DFT results

Crystal	Space group	System	Theory	Remark	Result
USb	Fm-3m	(001) surface, 12.2 Å film	GGA-PBEsol	-	density of states within about 0.2 eV of the Fermi level 2.988 states/eV per atom; spin polarisation near the Fermi level 82.64 %; largest spin moment on one atom 2.316 μB
Hf4Zr3C2N5	I4mm	O substituting for C (next to 6 Hf), 10% O	GGA-PBEsol	-	density of states within about 0.4 eV of the Fermi level 0.279 states/eV per atom
MgMn2O8	P-3m1	sheet, 1 layer	HSEsol	-	computed band gap 3.07 eV
MgPdGa	Pnma	(0 1 0) facet, slab thickness = 8.3 Å	GAM	doubtful	density of states within about 0.2 eV of the Fermi level 0.322 states/eV per atom
HgB2C8N8	P-3m1	sheet, 2 layers	HSE06+D3	-	ionization potential 10.71 eV
Ge4N4SO	Cm	-	SevenNet-0 (machine-learned potential)	-	formation energy -0.36 eV per atom
chalcopyrite ZnSiAs$_2$	I$\bar{4}$2d	antimony on the zinc site (SbZn), 1-in-16 replacement	GGA-PBEsol	doubtful	substitution energy 2.93 eV
Fe$_5$CoNi$_4$	P4/mmm	(1 1 0) facet, slab thickness = 3.5 Å	HSE	-	net magnetic moment 2.16 μB per atom
PtCuAl$_6$	Pmmm	neutral copper vacancy defect (VCu), pure-element reservoirs, 32-atom supercell	GGA-PBEsol	-	formation energy 0.75 eV
Ru3CuNiAl5	Pm	-	r²SCAN	-	mean distance from Ni to its 14 nearest neighbours 2.713 Å; mean distance from Cu to its 14 nearest neighbours 2.748 Å
Co$_3$Si	-	(100) surface slab, ≈8 Å thick, Co → Rh substitution at the outermost Co sites	r²SCAN	-	density of states within about 0.2 eV of the Fermi level 0.584 states/eV per atom; spin polarisation near the Fermi level -39.23 %; largest spin moment on one atom 1.685 μB
CoNiSi	Pnma	(1 1 0) facet, slab thickness = 8.8 Å	r²SCAN	-	work function 4.67 eV
HgZn4S2Te3	Cm	-	HSE	-	computed smallest direct gap 1.286 eV
Ta5Nb2	-	(101) film, about 10 Å thick ({710} on the underlying cubic axes)	GGA-PBEsol	-	lattice constant a 3.276 Å; lattice constant b 23.20 Å; mean distance to the nearest neighbour 2.746 Å; height between the outermost atoms 8.849 Å
Ga$_3$N$_2$P	Cmc2$_1$	(1 1 0) facet, slab thickness = 10.2 Å	HSE	-	surface energy 1.03 J/m²
B$_7$P$_4$AsSb$_2$	Cm	-	MS1	-	computed widest gap near the Fermi level 1.116 eV; computed gap between filled and empty levels 1.116 eV